{"formula": "rhombohedral BiAsFeAlO6", "sg": "R3", "xc": "PBEsol0", "maximum spin magnetic moment on a single atom [Bohr magnetons]": 4.239}
{"formula": "orthorhombic lithium chromium oxide LiCr3O8", "sg": "Pnnm", "xc": "DFT-PBEsol", "remark": "not the ground state", "maximum spin magnetic moment on a single atom [Bohr magnetons]": 2.082}